Formula & Symmetry & Case & Functional & Remark & Result \\
\hline
YB$_{6}$ & Pm$\bar{3}$m, #221 & cell and coordinates from the r²SCAN meta-GGA & r²SCAN + Boltzmann transport with a constant mean free path & not checked against measurements & transverse orbital magnetoresistance Δρ/ρ (averaged over three axes, with field times mean free path at 100 T nm) 0.97 %; transverse orbital magnetoresistance Δρ/ρ (averaged over three axes, with field times mean free path at 1000 T nm) 13 %; longitudinal orbital magnetoresistance Δρ/ρ (averaged over three axes, with field times mean free path at 100 T nm) 1.1 %; longitudinal orbital magnetoresistance Δρ/ρ (averaged over three axes, with field times mean free path at 1000 T nm) 13 % \\
Al–F scission on Al/Rh-terminated RhAl(110) (*Al(N(CH$_{3}$)$_{2}$)F → *Al(N(CH$_{3}$)$_{2}$) + *F) & - & - & rev-vdW-DF2 & this method missed its lab check & activation barrier from the adsorbed reactant 1.12 eV \\
the reaction CH3C(C)C(CH3)CHO* → CH3C(C)C(CH3)CO* + H* on Ru(10-15) & - & - & harmonic transition-state theory on RPBE//rev-vdW-DF2 & - & log10 of the forward rate constant in s⁻¹ (200 °C) 5.6; log10 of the forward rate constant in s⁻¹ (300 °C) 7.0; log10 of the forward rate constant in s⁻¹ (400 °C) 7.9; log10 of the backward rate constant in s⁻¹ (300 °C, per site at unit coverages) 3.2 \\
baddeleyite (ZrO$_{2}$) & - & Sn-on-Zr substitution & hybrid DFT (HSE06) & this charge state isn't settled & distance from the Sn atom to its nearest neighbour, O (charge +2) 2.02 Å; displacement of the Sn atom from the lattice site (charge +2) 0.24 Å; distance from the Sn atom to its nearest neighbour, O (charge 0) 2.04 Å; displacement of the Sn atom from the lattice site (charge 0) 0.06 Å; distance from the Sn atom to its nearest neighbour, O (charge -2) 2.15 Å; displacement of the Sn atom from the lattice site (charge -2) 0.13 Å \\